{"compound": "Pd3Pt2NiGe3", "space_group": "Pm", "system": "substitutional Zn impurity at the Pt site (Zn_Pt) (4-fold site), 1 in every 8 substituted", "method": "TM", "remark": "doubtful: it includes the strain energy of another functional's geometry", "substitutional energy [eV]": 0.83}